I_Ru in RuAl(100) (Al-terminated, site depth 4.3 Å) was studied in rev-vdW-DF2 (remark: this method missed its lab check on pure metals), where its substitution energy of I for Ru (I referenced to gas-phase HI minus ½ H2, Ru to solid Ru) equals 3.66 eV. Within r2SCAN-D4//ωB97X-D3(BJ), gaseous Y(MeCp)3 (name: tris(methylcyclopentadienyl)yttrium) (remark: not checked against measurements) is found to have an IP_vert of 6.57 eV and an IE_ad of 6.51 eV. Within transition-state theory on ωB97M(2)//PBE0-D3(BJ) with Lindemann falloff, the gas-phase reaction Al(MeCp)Cl2 → AlHCl2 + cyclo[C(CH2)CHCHCHCH] (remark: the same calculation in ωB97M-V missed its lab check on main-group rates; a bond opens before this saddle, over an unknown barrier) is found to have a log10 of an upper bound on the rate constant in s⁻¹ at 300 °C, in 100 Pa of N2 of -7.0. the gas-phase reaction of PtCl2(CO)2 with SiH4 giving the oxidative-addition product PtH(SiH3)Cl2(CO)2 was studied in transition-state theory with Eckart tunneling on r2SCAN-D4//ωB97X-D3(BJ) (remark: the same calculation in ωB97M-V missed its lab check on rates; may be far slower at low pressure), where its log10 rate constant (cm3 molecule-1 s-1, 100 °C, high-P limit) equals -26.0, its log10 rate constant (cm3 molecule-1 s-1, 200 °C, high-P limit) equals -23.2, its log10 rate constant (cm3 molecule-1 s-1, 300 °C, high-P limit) equals -21.3 and its log10 rate constant (cm3 molecule-1 s-1, 400 °C, high-P limit) equals -19.9. Within transition-state theory on rev-vdW-DF2//r2SCAN+rVV10, the reaction O-H* + HfCl4 → O-HfCl3* + HCl at a full inhibitor layer of bis(dimethylamino)dimethylsilane (bound by SiMe2(NMe2)2 + H* → SiC4H12N* + C2H7N; 2.0 per nm²), less one molecule per cell, on amorphous TiO2 with 4.1 OH/nm² (1.46 nm² periodic slab, gas held at 10 Pa) (remark: not checked against measurements; from a constrained structure, not a true saddle; one patch of a glass that a learned potential made; with estimated vibrations) is found to have a log10 of the net rate per site in s⁻¹ at 150 °C, for this reaction in the absence of competing ones of 4.2, a log10 of the net rate per site in s⁻¹ at 250 °C, for this reaction in the absence of competing ones of 4.1 and a log10 of the net rate per site in s⁻¹ at 350 °C, for this reaction in the absence of competing ones of 4.1. Within harmonic transition-state theory on rev-vdW-DF2, the reaction Al(CH3CH(CH2)CH3)3* + TiBr4* → Al(CH3CH(CH2)CH3)3Br* + TiBr3* on Al-terminated γ-TiAl(110) (remark: this method missed its lab check on barriers; the saddle is only one stage's, and another may be higher; DFT didn't follow the whole path) is found to have a log10 of the forward rate coefficient in s⁻¹ per surface site at 200 °C, for unit coverages of the reactants of 8.2, a log10 of the forward rate coefficient in s⁻¹ per surface site at 300 °C, for unit coverages of the reactants of 9.2, a log10 of the forward rate coefficient in s⁻¹ per surface site at 400 °C, for unit coverages of the reactants of 9.9 and a lg(k_rev/s⁻¹) at 300 °C, site-normalised, unit coverages of 8.7. The etch step (*Si)(*SiH)2SiH + NH3(g) → (*Si)(*SiH)SiH(NH2) + *SiH2 (NH3 breaking the Si-Si chain bond) on (110) surface of silicon with every outermost atom terminated by a single hydrogen atom (1.25 nm² surface cell) was studied in HSE06-D3(BJ)//r2SCAN+rVV10 with a ωB97M-V cluster correction (remark: r2SCAN+rVV10 missed its lab check on barriers), where its E_act (adsorbed reactants → TS) equals 1.90 eV, its ETS (relative to separated reactants) equals 1.73 eV, its energy barrier for the reverse reaction equals 1.23 eV and its overall forward barrier (maximum energy rise between any two states in reaction order) equals 1.90 eV. Within r2SCAN on HSE06 geometries, Ge_Si in sinoite (Si2N2O) (charge -1, spin 1/2, about C1 symmetry, nucleus: N with 2 Si at 1.66 to 1.67 Å and 1 Ge at 1.95 Å, 1.95 Å from the atom with the most spin) (remark: this charge is never the stable one) is found to have a ¹⁴N quadrupole coupling constant e²qQ/h of -1.86 MHz and an integrated spin magnetization in the atom's Voronoi volume of 0.179 electrons. Within r2SCAN ΔSCF on r2SCAN+rVV10 geometries, a Ru atom (in O3Ru; bonded to 3 O, and to Pt of the surface) of the adsorbed product of the step RuO4 → RuO3* + O* on bare Pt(111) (coverage 0.94 per nm²) (remark: not checked against measurements; the program warned about the relaxation's electronic state; the product may have lower forms; less sure for a transition metal in a compound) is found to have a Ru 3d5/2 binding energy shift relative to Ru bonded to 4 O in gas-phase RuO4, with the work function of the adsorbate-free surface added of -7.60 eV, an initial-state Ru 3d5/2 binding energy shift (vs. Ru bound to 4 O in gaseous RuO4, work function of the adsorbate-free surface added) of -3.24 eV and a Ru 3d5/2 binding-energy shift due to final-state effects, relative to ruthenium bonded to 4 oxygen atoms in gaseous RuO4, after adding the work function of the surface without adsorbates of -4.36 eV. gaseous B(CF3)Cl2 was studied in PBE0-D3(BJ), where its μ equals 1.55 D, its highest occupied molecular orbital eigenvalue, ε_HOMO equals -9.76 eV, its theoretical HOMO–LUMO gap equals 7.28 eV, its ZPVE equals 55.2 kJ/mol, its molar entropy under standard conditions of pressure, 298 K equals 365 J/(mol K) and its harmonic wavenumber of the strongest infrared band equals 1045 cm^-1. Al8Mo3 in C2/m was studied in RPBE (remark: not checked against measurements; it has a gap in HSE06, so may be no metal), where its total Fermi surface area, summed over both spins equals 0.699 Å⁻², its average Fermi velocity equals 2.27 ×10⁵ m/s and its g(EF), electronic density of states per atom at the Fermi level equals 0.0373 states/(eV atom). Sn-substituted 4H-SiC (P63mc, dopant concentration 3.8×10²⁰ cm⁻³, 0.781% of C positions) (neutral dopants periodically arranged on hexagonal sites (4 Si neighbors, symmetry 3m), undoped lattice constants from r2SCAN, SOC omitted) was studied in TASK on r2SCAN geometries (remark: not checked against measurements; another form is close in energy, and other methods may prefer it), where its theoretical mean energy of the Sn p level in the gap (above the valence band edge) equals 0.79 eV, its theoretical bottom of the Sn p level in the gap (above the valence band edge) equals 0.58 eV, its theoretical top of the Sn p level in the gap (above the valence band edge) equals 1.12 eV, its occupation of the in-gap Sn p state equals 100 % and its share on Sn of the Sn p level in the gap equals 33 %.